Simulation summary

Crystal; Symmetry; Case; Method; Remark; Net spin on all the Hf atoms [electrons]; Net spin on all the Lu atoms [electrons]; Net spin on all the O atoms [electrons]
monoclinic hafnium oxide; P2_1/c; point defect Lu_Hf, charge 0, spin 1/2, about C1 symmetry; HSE06; a lower, rearranged state exists; -0.03; 0.00; 1.04